Calculated properties

HSE06 predicts that CaLa2O4 (space group Fd-3m) has a calculated widest band gap in the vicinity of the Fermi level of 5.287 eV and a calculated occupied-unoccupied gap of 5.287 eV.
HSE06 predicts that a Si dopant on an As site (SiAs) (site 3 of 3) in In4PAs3 (space group P222_1) (substituted fraction x = 1/12) has a calculated widest band gap in the vicinity of the Fermi level of 0.309 eV, a calculated occupied-unoccupied gap of 0.000 eV and a largest on-site spin moment of 0.116 μ_B.